Computed values

With DFT-HSE06, we obtain for a two-dimensional crystal of HfPtS3Se (remark: doubtful) an ionization energy of 6.6 eV.

With DFT-r2SCAN, we obtain for trilead tetraoxide (space group Pbam, orthorhombic) a lattice constant a of 6.953 Å, a lattice constant b of 9.947 Å and a lattice constant c of 3.449 Å.

With DFT-r2SCAN, we obtain for a (110)-oriented film of Co2Pt2NiAl (thickness ~8 Å, B replacing the outermost Al atoms) (remark: doubtful: this method may have relaxed the cell to another structure than the given one) a net moment of 0.7 μB/atom.

With DFT-HSE06, we obtain for iridium(IV) fluoride(1 0 0) surface (space group Fdd2, orthorhombic) (7.0-Å-thick slab) an ionization energy of 7.7 eV.

With GFN1-xTB (tight binding), we obtain for ZrW2MoSe8 (space group Pmm2) (remark: doubtful: it relaxed to a cell whose proportions differ from the given one's by over 8%) a volume of 20 Å³/atom.

Calculations on a substitutional niobium impurity at the titanium site in TiNi2ZnAl4 (space group I4/mmm, tetragonal) (on 1 of 4 sublattice sites) with HSEsol yield a density of states within about 0.4 eV of the Fermi level of 0.279 states/eV per atom.

Calculations on rhombohedral BaBiO3 (space group R-3) with DFT-HSE06 yield a computed widest gap near the Fermi level of 0.801 eV and a computed gap between filled and empty levels of 0.801 eV.

With DFT-r2SCAN, we obtain for Nb substituting for Ta in Ta2WVS8 (space group P-6m2) (1 in 6) (remark: doubtful) a net spin moment of the cell of 6.441 μB.

Calculations on NbV3O10 (space group Pm, monoclinic) with DFT (LDA) (remark: doubtful: it includes the strain energy of another functional's geometry) yield an energy of mixing from V2O5 and Nb2O5 in the P21/m structure of 16.17 meV/atom.

Calculations on GePtO4 (space group Cmmm) with DFT-HSE06 yield a volume of 10 Å³/atom.

With DFT (LDA), we obtain for the (110) surface of TiNiCuAl (space group F-43m) (10.4 Å film) a density of states within about 0.2 eV of the Fermi level of 0.689 states/eV per atom.

With DFT-PBEsol, we obtain for a substitutional potassium impurity at the barium site (site 2 of 2) in Ba3ZrFe2O9 (space group P-3m1, trigonal) (on 1 of 9 sublattice sites) a net spin moment of the cell of 20.98 μB.